Calculated properties

According to G₀W₀@r2SCAN (with r2SCAN's spin-orbit coupling added), Ag2CdSiTe2Se2 in C2 has a calculated minimum direct band gap (G0W0+SOC) of 1.31 eV and a calculated G0W0+SOC direct–fundamental gap difference of 0.00 eV.

At the HSE level, SrGa2Sb2O7 in R32 shows a formation enthalpy of -1.89 eV atom⁻¹.